{"compound": "Cu₂ScF₈", "space_group": "C2/m, #12", "method": "DFT-r2SCAN", "logarithmic volume derivative of the magnetic moment": 0.03, "incompressibility K [GPa]": 75.6}
{"compound": "RhBi₂", "space_group": "C2/m, #12", "method": "r2SCAN+rVV10", "resistivity–mean free path product along the worst axis [×10⁻¹⁶ Ω m²]": 21.9}
{"compound": "ordered Mg₀.₅Hg₀.₅Se", "space_group": "Cm, #8", "method": "DFT-HSE06", "calculated minimum direct band gap [eV]": 1.50, "calculated E_gap with SO coupling [eV]": 1.41, "calculated smallest direct gap including spin–orbit coupling (SOC) [eV]": 1.41}
{"compound": "CsTlSnSe₂", "space_group": "C2/m, #12", "method": "r2SCAN+rVV10", "splitting of the top two valence bands [eV]": 0.34}
{"compound": "Ca₄Cu₅Ge₃", "space_group": "Cm, #8", "method": "DFT-r2SCAN", "resistivity–mean free path product along the worst axis [×10⁻¹⁶ Ω m²]": 85.0}
{"compound": "IrCuGaAl", "space_group": "Cmme, #67", "method": "DFT-r2SCAN", "optical reflectivity R at 450 nm [%]": 49, "optical reflectivity R at 550 nm [%]": 49, "optical reflectivity R at 633 nm [%]": 55, "optical reflectivity R at 650 nm [%]": 56}
{"compound": "HfTi₂NiPd₃As₄", "space_group": "Pm, #6", "method": "DFT-r2SCAN", "plasma frequency [eV]": 0.91, "root-mean-square Fermi velocity [×10⁵ m/s]": 2.07, "λ × ρ_0 [×10⁻¹⁶ Ω m²]": 129, "min. plasma freq. [eV]": 0.67, "largest intraband plasma frequency [eV]": 1.04, "product of resistivity and electron mean free path along the most favourable axis [×10⁻¹⁶ Ω m²]": 88.4}
{"compound": "AgRhPuO6", "space_group": "C2/c", "method": "DFT-r2SCAN", "electronic DOS at the Fermi energy [per eV per atom]": 0.34}
{"compound": "Sc₂Te₃", "space_group": "C2/c, #15", "method": "r2SCAN+rVV10", "d_NN(Sc–Te) [Å]": 2.89}
{"compound": "NaScIn₂I₆", "space_group": "R3, #146", "method": "r2SCAN+rVV10", "magnitude of e²qQ/h at the Sc site [MHz]": 0.805, "highest NQR transition frequency for Sc [MHz]": 0.173}
{"compound": "La₃Ge₅", "space_group": "Cmcm, #63", "method": "DFT-r2SCAN", "reflectance dip wavelength [nm]": 660, "reflectivity at the dip wavelength [%]": 45}
{"compound": "Bi₂ZnTiO₆", "space_group": "P4mm, #99", "method": "DFT-r2SCAN", "effective mass of electrons [mₑ]": 0.40}
{"compound": "LuAgSe2", "space_group": "P-3m1", "method": "DFT-r2SCAN", "average Bader volume of Ag [Å3]": 19.7, "average Bader volume of Lu [Å3]": 14.3, "average Bader volume of Se [Å3]": 29.5}
{"compound": "TlHP2O6", "space_group": "P-1", "method": "DFT-r2SCAN", "average partial charge on thallium by Bader partitioning [e]": 0.86, "average partial charge on hydrogen by Bader partitioning [e]": 0.69, "average partial charge on phosphorus by Bader partitioning [e]": 3.86, "average partial charge on oxygen by Bader partitioning [e]": -1.55}
{"compound": "Cu2CdI2Br2", "space_group": "P2", "method": "r2SCAN+rVV10", "average Bader volume of Cu [Å3]": 16.2, "average Bader volume of Cd [Å3]": 21.8, "average Bader volume of I [Å3]": 41.5, "average Bader volume of Br [Å3]": 34.3}
{"compound": "Sc₁₂Co₆Ru", "space_group": "Im3̄, #204", "method": "DFT-r2SCAN", "volume per atom [Å3/atom]": 18.4}
{"compound": "TlBiCl4", "space_group": "C2/c", "method": "r2SCAN+rVV10", "electron mass 5° off the a-axis [mₑ]": 1.1, "electron effective mass along b [mₑ]": 1.5, "electron effective mass m_e* at 5° from the (001) normal [mₑ]": 2.7}
{"compound": "LiPuO₂", "space_group": "P2₁/c, #14", "method": "DFT-r2SCAN", "volume per atom [Å3/atom]": 14.3}
{"compound": "K₃Cr₂HfSe₆", "space_group": "C2/m, #12", "method": "r2SCAN+rVV10", "number of electrons in occupied 3p states per K atom": 6.0, "occupied K 3p band center relative to the Fermi level [eV]": -15.27, "number of electrons in occupied 3d states per Cr atom": 4.7, "occupied Cr 3d band center relative to the Fermi level [eV]": -2.81, "number of electrons in occupied 5d states per Hf atom": 2.6, "number of electrons in occupied 4p states per Se atom": 4.9}
{"compound": "YIrAsO", "space_group": "P4/nmm, #129", "method": "DFT-r2SCAN", "average Bader volume of Y [Å3]": 13.4, "average Bader volume of Ir [Å3]": 19.7, "average Bader volume of As [Å3]": 19.3, "average Bader volume of O [Å3]": 12.9}
{"compound": "AgAuBr4", "space_group": "C2/c", "method": "r2SCAN+rVV10", "number of electrons in occupied 4d states per Ag atom": 9.9, "mean energy of the filled silver 4d states measured from the valence band edge [eV]": -2.17, "number of electrons in occupied 5d states per Au atom": 9.2, "mean energy of the filled gold 5d states measured from the valence band edge [eV]": -4.47, "number of electrons in occupied 4p states per Br atom": 5.3, "mean energy of the filled bromine 4p states measured from the valence band edge [eV]": -2.60}
{"compound": "CaCuO(AsO₄)", "space_group": "P2₁2₁2₁, #19", "method": "r2SCAN with spin–orbit coupling", "valence-band spin splitting [meV]": 3, "spin splitting of the conduction band [meV]": 0.00}
{"compound": "V₂WRu₃", "space_group": "P4/mmm, #123", "method": "DFT-r2SCAN", "remark": "metallic, and in good metals electrons carry most of the heat", "B/G": 2.74, "longitudinal sound velocity v_L [km s⁻¹]": 6.02, "transverse sound velocity [km s⁻¹]": 2.98, "Debye-averaged speed of sound [km s⁻¹]": 3.35, "Debye temp. [K]": 415, "minimal lattice thermal conductivity (k_min) [W/m-K]": 1.2}
{"compound": "Nd₃VO₄Se₃", "space_group": "Pm, #6", "method": "r2SCAN shifted to the HSE06 gap", "RI (long-wavelength limit)": 2.46, "ε_∞": 6.06, "index of refraction n for 589 nm light": 2.68, "long-wavelength refractive-index anisotropy": 0.569, "birefringence (λ = 589 nm)": 0.805, "E_onset (direct absorption, α = 1/μm) [eV]": 2.35}
{"compound": "Th₄Sb₃N₄", "space_group": "Amm2, #38", "method": "DFT-r2SCAN", "number of electrons in occupied 5p states per Sb atom": 3.5, "occupied Sb 5p band center relative to the Fermi level [eV]": -2.19, "number of electrons in occupied 2p states per N atom": 3.8, "occupied N 2p band center relative to the Fermi level [eV]": -2.66}
{"compound": "K₄CoP₂S₈", "space_group": "P1̄, #2", "method": "r2SCAN+rVV10", "highest spin moment in any atom-centred sphere [μB]": 1.05}
{"compound": "MgTa₆C₃S₆", "space_group": "C2/m, #12", "method": "DFT-r2SCAN", "average partial charge on magnesium by Bader partitioning [e]": 1.71, "average partial charge on tantalum by Bader partitioning [e]": 1.88, "average partial charge on carbon by Bader partitioning [e]": -2.05, "average partial charge on sulfur by Bader partitioning [e]": -1.14}
{"compound": "Y2ScAgO", "space_group": "P4/mmm", "method": "DFT-r2SCAN", "number of electrons in occupied 4d states per Y atom": 2.1, "occupied Y 4d band center relative to the Fermi level [eV]": -1.84, "number of electrons in occupied 3d states per Sc atom": 1.7, "occupied Sc 3d band center relative to the Fermi level [eV]": -1.78, "number of electrons in occupied 4d states per Ag atom": 9.7, "occupied Ag 4d band center relative to the Fermi level [eV]": -4.87}
{"compound": "GdCCl", "space_group": "C2/m, #12", "method": "r2SCAN+rVV10", "main component V_zz of the EFG tensor at Cl [×10²¹ V/m²]": -1.14, "η of the EFG at Cl": 0.96, "magnitude of e²qQ/h at the Cl site [MHz]": 2.25, "highest NQR transition frequency for Cl [MHz]": 1.29}
{"compound": "LaOSe", "space_group": "I4/mmm", "method": "DFT-r2SCAN", "E_hull [meV per atom]": 40, "cohesive energy per atom [eV atom⁻¹]": 5.93, "calculated density [g cm⁻³]": 5.79}
{"compound": "SrHgRe₂O₈", "space_group": "C2/m, #12", "method": "r2SCAN+rVV10", "average partial charge on strontium by Bader partitioning [e]": 1.72, "average partial charge on mercury by Bader partitioning [e]": 0.10, "average partial charge on rhenium by Bader partitioning [e]": 2.95, "average partial charge on oxygen by Bader partitioning [e]": -0.97}
{"compound": "CaLa2Bi9", "space_group": "P4/mmm", "method": "r2SCAN+rVV10", "width of the hyperbolic frequency range [eV]": 0.00, "average interband contribution to Im(ε) in the 800–2500 nm range": 43}